GaAl$_6$P$_4$As$_3$ (space group R3m); PET-MAD-S 1.6 (machine-learned potential); ΔE$_f$ -0.65 eV/atom
PdInF6 (space group P21/c); r2SCAN; V/N 13.9 Å³/atom